Compound	Space group	System	Theory	Remark	Result
amorphous Al2O3 film on amorphous In3GaZn2O8	-	Al atom (bonded to 4 O at 1.74 to 1.80 Å; 4.0 Å from the defect's centre; 4.9 Å into the amorphous Al2O3 from the interface) at an O vacancy with added H (charge +3; 4.7 Å into the amorphous Al2O3 from the interface) in a stack	HSE06 ΔSCF	atoms' shifts narrowly missed their lab check; one small model of the interface; includes a wider rearrangement of the stack; atoms move off their sites; the passivant doesn't stay bonded at the defect; the frozen core made Al's shifts 12% off in test molecules	Al 2p core-level shift (CLS) referenced to the same atom in the defect-free cell 1.29 eV
Si-backed O dangling bond (one Si neighbour) near the SiO2/Si(111) interface	-	within non-crystalline SiO2, 4.2 Å from interface no. 1	HSE06	one site in one model; the defect moves or rebonds away from this site; its rebonding leaves an atom further out short of a bond; this method missed its lab check	one third of the trace of the 29Si hyperfine tensor A, atom with the most spin, charge state 0 -260.7 MHz
rutile (titania)	-	chromium substitutional on titanium (CrTi), net spin moment: 0 μB for charge +2, 1 μB for charge +1	HSE06 + one-dimensional multiphonon theory	a lower electronic state was found; depends on the cell's size; the host also self-traps holes; other routes probably dominate; such values missed their lab check badly, and real capture can be far faster	σp(T = 300 K) for direct multiphonon capture of a hole at a defect of charge +1 2.6e-19 cm²; σp(T = 150 K) for direct multiphonon capture of a hole at a defect of charge +1 4.4e-20 cm²; σp(T = 450 K) for direct multiphonon capture of a hole at a defect of charge +1 5.4e-19 cm²; nonradiative hole capture coefficient at room temperature, direct multiphonon emission, for a centre initially in charge state +1 1.9e-12 cm³/s; Ea of the hole-capture cross-section σp(T) around 300 K (initial charge state q = +1) 0.06 eV
O-covered ZrN(100) at a coverage of 14.3 O atoms/nm², starting from the clean surface	-	removal of one surface atom as NO(g), 0.84 nm^2 surface supercell	RPBE//r²SCAN+rVV10	not checked against measurements; a rebuilt layer, which a real surface needn't reach; an upper bound; the slab may be too thin	E_removal (easiest site found, any ligands from the surface) 5.04 eV
polar orthorhombic (Pca21) Hf0.5Zr0.5O2 with Cr on 18.8% of the cation sites and compensating vacancies on 4.69% of the O sites	-	zero stress, single Hf13Zr13Cr6O61 SQS, lowest-energy unconstrained switching path found, 32 f.u. reversed	HSE06 on r²SCAN+rVV10 geometries	the saddle is unconfirmed	computed band gap Eg (at the transition state) 3.28 eV
amorphous indium gallium oxide with an atomic In:Ga ratio of 2:1	-	O atom (bonded to 3 In; to 3 In and 1 Ga without the defect; 2.35 Å from the defect) at an O vacancy (charge +2; the missing O was bonded to 2 In and 1 Ga; nearest metals Ga at 2.0 Å, In at 2.2 Å, In at 2.6 Å, In at 3.0 Å and Ga at 3.4 Å)	HSE06 on r²SCAN geometries	such values missed their lab check; a learned potential made the glass	nuclear quadrupole coupling constant C_Q of ¹⁷O 2.74 MHz
fluorinated monoclinic HfO2(001) (7.6 bridging F per nm²) after a further 5.7 replacements per nm² of O by 2 F	-	recoil ejection of F from the surface, individual trajectory of fluorine recoiling perpendicularly outward from 2.37 Å below the slab's highest atom, initial kinetic energy 16.62 eV, 3 F–Hf bonds to the surface, 0 K, 1.06 nm² cell	r²SCAN molecular dynamics	-	largest force drawing F back toward the surface 9.78 eV/Å; upward displacement of the F atom at maximum force 1.43 Å; outgoing angle θ_out measured from the normal as the F gets clear of the surface 45 degrees; kinetic energy of the outgoing fluorine atom transverse to the surface normal as it comes free 1.52 eV; kinetic energy Ek of the slab as the fluorine atom comes free of the surface 3.77 eV; largest substrate-atom displacement u_max at the instant the emitted F gets clear 2.07 Å
GaN:Zr (P63mc, [Zr] = 1.2×10²¹ cm⁻³, 2.78% of Ga sites)	-	non-SOC calculation, ordered array of neutral impurities, host at its undoped r2SCAN lattice constants	LAK on r²SCAN geometries	the same calculation in HSE06 missed its lab check	m_opt,∥c (undoped host, RBA, matched electron concentration) 0.427 m_e; in-plane (⊥ c) electron optical mass for the rigid-band host at equal carrier concentration 0.478 m_e
two-dimensional HfOBr2 monolayer with the NbOI2-type lattice	-	zero polar displacement, clamped to the polar-phase cell	LDA	not checked against measurements; it has no polar well	total energy minus that of the polar form 0.0 meV per 8-atom cell
disilicon dinitride oxide	Cmc21, no. 36	zirconium interstitial migration, path: the lowest for long-range travel along one line, charge +2	HSE06	the supercell may bias an open shell's anisotropy; not checked against measurements	lowest eigenvalue of the saddle-point elastic dipole tensor relative to the orientation-averaged ground state (positive for lattice expansion) -2.3 eV; intermediate principal component of the activation elastic dipole, saddle point minus orientation-averaged ground state (positive if it expands the crystal) 3.2 eV; largest principal value of the saddle-point elastic dipole tensor relative to the orientationally averaged ground-state dipole tensor (positive for lattice expansion) 7.9 eV
α-aluminium oxide	R-3c, no. 167	lanthanum substitutional on aluminum next to a hydrogen interstitial (La(Al)–H(i)), charge 0, spin 1/2, about C1 symmetry, nucleus: O with 3 Al at 1.82 to 1.94 Å, 1 H at 1.97 Å and 1 La at 2.15 Å, 1.97 Å from the atom with the most spin	HSE06	this charge is never the stable one	l = 1 component of the spin population in the atom's PAW sphere 0.038 electrons
diffusion of subsurface N toward the Al-terminated RuAl(100) surface	-	least strongly bound atom of the N adlayer (9.8 nm⁻², 7 per cell), from its lowest-energy site within 2.15 Å below the surface to its lowest-energy adsorption site, other adatoms remaining on the surface	r²SCAN+rVV10 on rescaled rev-vdW-DF2 geometries	not checked against measurements; not the effective barrier, as the route passes a lower minimum that would trap the atom	saddle-point energy relative to the initial site, ZPE not included 2.19 eV
Mn diffusion along the Σ11 (113)[1-10] symmetric tilt grain boundary in fcc Ir	-	-	RPBE	the same calculation in r2SCAN missed its lab check	E(substitutional Mn) − E(most stable Mn state there) 0.00 eV; ΔE(Mn_Ir–V_Ir) vs. the lowest-energy Mn configuration there 1.28 eV
diffusion of O along a Σ9 (114)[1-10] symmetrical tilt grain boundary in body-centred cubic Nb	-	-	PBEsol	the same calculation in r2SCAN missed its lab check	Q ∥ [1-10] (incl. any defect formation) 1.03 eV; Q ∥ [22-1] (incl. any defect formation) 1.13 eV; minimum activation energy over directions, referenced to bulk diffusion -0.05 eV; activation energy in the easiest direction minus the bulk value, plus the segregation energy -0.04 eV
[Co(C4H5NO4)(H2O)3] in aqueous solution	-	octahedral, quartet, ligand bound by 1 amine N and 2 carboxyl O; ligand, in any protonation state: L-aspartate	B3LYP-D4/C-PCM with 12 explicit outer waters	-	average bond distance between Co and the carboxyl O of the ligand 2.109 Å; average distance from cobalt to the coordinated amino nitrogen 2.138 Å; mean cobalt–oxygen distance for inner-sphere water ligands 2.144 Å; number of hydrogen bonds donated to outer-sphere water molecules 7; count of accepted hydrogen bonds from outer-sphere water 6
AlN(0001), with three F for every four top Al atoms	-	Cl atom (bonded to B) of intact adsorbed BCl3, coverage 1.00 per nm²	r²SCAN ΔSCF on r²SCAN+rVV10 geometries	its lab check passed, but had no case like this; the slab has an unscreened polarization field; the slab's own field lowers the top's lines by roughly 0.55 eV against the substrate's; a bond of the surface opens	binding energy Eb of the chlorine 2p3/2 level with respect to the vacuum level of the surface without adsorbates (calibrated to one measured line) 205.90 eV
gaseous Si(tBu)Cl3	-	name: (tert-butyl)trichlorosilane	G0W0@ωB97X-D3(BJ)//ωB97X-D3(BJ)	-	IE of occupied level 13, numbered from the top with degenerate levels merged 19.2 eV
amorphous Ga-Zn oxide (Ga:Zn = 5:1)	-	O atom (bonded to 2 Ga and 1 Zn; 2.88 Å from the defect) at an O vacancy holding two H (charge 0; as two H on metals; the missing O was bonded to 3 Ga; nearest metals Ga at 1.8 Å, Ga at 2.1 Å, Ga at 2.2 Å, Ga at 3.1 Å and Zn at 3.4 Å)	LAK on r²SCAN geometries	such values missed their lab check; a learned potential made the glass	nuclear quadrupole coupling constant C_Q of ¹⁷O 4.93 MHz
rearranged form of bare monoclinic ZrO2(001)	-	recoil ejection of O from the surface, kick along the outward normal to the O atom, which has 3 O-Zr bonds to the surface and lies 1.62 Å below the highest atom, 1.07 nm² cell at 0 K	r2SCAN	-	pre-kick mean O-Zr bond length to the surface 2.13 Å; Bader effective charge of the struck oxygen atom before momentum transfer -1.33 e; mean Bader charge ⟨q_Zr⟩ of its bonding partners before the recoil 2.60 e
gaseous W(CO)3(NH3)	-	name: amminetricarbonyltungsten	binary-encounter-Bethe (BEB) theory on G0W0 levels//ωB97X-D3(BJ)	not checked against measurements	electron-impact TICS at 50 eV 19.3 Å²; electron-impact TICS at 70 eV 20.5 Å²; electron-impact TICS at 100 eV 20.1 Å²; electron-impact TICS at 200 eV 16.4 Å²; electron-impact TICS at 500 eV 9.83 Å²; electron-impact TICS at 1000 eV 6.01 Å²
amorphous In-Zn oxide (In:Zn = 1:5)	-	O atom (bonded to 3 Zn; to 1 In and 3 Zn without the defect; 2.67 Å from the defect) at interstitial H (charge +1; as a hydroxyl; nearest metals Zn at 2.4 Å, Zn at 2.4 Å, Zn at 2.5 Å, Zn at 2.6 Å and Zn at 2.7 Å)	LAK on r²SCAN geometries	such values missed their lab check; a learned potential made the glass; includes a lasting rearrangement of the glass	nuclear quadrupole coupling constant C_Q of ¹⁷O 4.08 MHz
amorphous 2:3:1 indium-gallium-zinc oxide	-	O atom (neighbours Ga at 1.85 Å (which has 4 O), In at 2.09 Å (5 O), In at 2.14 Å (5 O)), quenched, defect-free, sample ID 7, 1 eV broadening applied, energy calibrant: measured ZnO peak	r²SCAN with half a core hole	such values missed their lab check; a learned potential made the glass	O K-edge onset energy (σ = 0.25 Mb) 531.27 eV; center of mass of the O K-edge XAS spectrum between 528 and 548 eV 538.65 eV; O K-edge XAS peak position (1st of 6 peaks) 532.7 eV; hν at the 2nd of 6 O K-edge absorption maxima 534.4 eV; hν at O K-edge XAS peak 3 of 6 537.5 eV; oxygen K-edge absorption peak energy (4th of 6 peaks) 539.8 eV
bare W(110)	-	reaction Pt(MeCp)Me3 → Pt(MeCp)Me2* + Me* (dissociative adsorption), 1.13 nm² cell	r²SCAN+rVV10	-	change in the product's energy relative to the separated reactants on including ZPE -0.07 eV
purple gold	Fm-3m, no. 225	unsupported 2.97-nm-thick nanosheet with (110) faces, made, 14-layer slab at 300 K, current in the [1-10] direction	RPBE on rescaled r²SCAN geometries	not checked against measurements	conductance per unit width in the ballistic limit 24.7 G₀/nm; Sharvin conductance per unit cross section GSh/A 0.634 ×10¹⁵ S/m²; ballistic conductance per unit area relative to bulk 0.907; (σ/τ)/(σ/τ)_bulk at equal constant τ 0.775
gaseous Ge(OH)(OiPr)	-	name: hydroxo(isopropoxo)germanium	binary-encounter-Bethe (BEB) theory on G0W0 levels//ωB97X-D3(BJ)	not checked against measurements	E(σ_max) for electron-impact ionization 77 eV
α-quartz SiO2	P3221	Ge on Si's site next to interstitial Li, charge -1, atom: O with 1 Si at 1.59 Å, 1 Li at 1.92 Å and 1 Ge at 1.94 Å, 1.7 Å from the defect	PBEsol ΔSCF on r²SCAN geometries	such values missed their lab check	ΔEB(O 1s) relative to the perfect crystal -2.36 eV
titanium	P63/mmc, no. 194	cleavage along the (10-11) plane, interlayer spacing 1.86 Å at the cleavage plane	r2SCAN	in r2SCAN the structure is unstable, or nearly so, even before it's strained; r2SCAN probably overstates the clean faces' magnetism	rigid-body separation energy E_sep at a crack opening of 0.15 Å 0.080 J m⁻²; rigid-body separation energy E_sep at a crack opening of 0.3 Å 0.276 J m⁻²; rigid-body separation energy E_sep at a crack opening of 0.45 Å 0.505 J m⁻²; rigid-body separation energy E_sep at a crack opening of 0.6 Å 0.734 J m⁻²; rigid-body separation energy E_sep at a crack opening of 0.8 Å 1.082 J m⁻²; rigid-body separation energy E_sep at a crack opening of 1.05 Å 1.553 J m⁻²
gas-phase protolysis MnCp2 + CH3SH → Mn(CH3S)Cp + CpH	-	-	ωB97X-D3(BJ)	a ground state's spin is unsure	activation entropy at 298 K and 1 bar (from separated reactants, sextet path) -159.7 J/(mol K); zero-point contribution to the activation enthalpy (from separated reactants, sextet path) -4.9 kJ/mol
solid Os(cod)(C7H7F) (C7H7F has SMILES Cc1ccc(F)cc1)	-	molecular crystal, space group P21/c, 4 formula units per primitive cell, hypothetical packing copied from the Ru analogue, an ordered model of a disordered crystal	rev-vdW-DF2	this method missed its lab check on differences between like compounds	ΔZPE of sublimation -3.3 kJ/mol
monoclinic gallia	-	calcium substitutional on gallium next to the oxygen vacancy (CaGa–VO), defect charge +1, on the Ga site with 4 O neighbours at 1.84–1.87 Å, the O site with 3 Ga neighbours at 1.84–1.94 Å and the Ga site with 6 O neighbours at 1.94–2.07 Å	r2SCAN	such values missed their lab check, which had only other elements	initial-state chemical shift of the gallium 2p binding energy for one atom 2.0 Å from the centre of the defect, referenced to the perfect lattice 1.11 eV; initial-state chemical shift of the gallium 2p binding energy for one atom 3.2 Å from the centre of the defect, referenced to the perfect lattice 0.85 eV; initial-state chemical shift of the gallium 2p binding energy for one atom 4.6 Å from the centre of the defect, referenced to the perfect lattice 0.75 eV
Pd3 cluster adsorbed on monolayer MoTe2	-	most stable configuration found, no reaction with the surface	r²SCAN+rVV10	this method missed its lab check; a much lower form may have been missed; rests on an intact structure that is metastable against reacting with the surface	cluster binding energy per atom vs. separated adatoms on the surface (positive = bound) 0.11 eV; detachment energy of one atom to an isolated adatom 0.52 eV; per-atom atomisation energy of the adsorbed cluster into gas-phase atoms, leaving the clean slab 2.98 eV
amorphous gallium zinc oxide with an atomic Ga:Zn ratio of 1:1	-	O atom (neighbours Ga at 1.88 Å (which has 5 O), Zn at 1.91 Å (4 O), Zn at 1.98 Å (5 O), Zn at 2.34 Å (5 O)), undefected host, quenched structure no. 4	r2SCAN	not checked against measurements; a learned potential made the glass	initial-state ΔBE(O 1s) vs. the O mean in the defect-free film -0.19 eV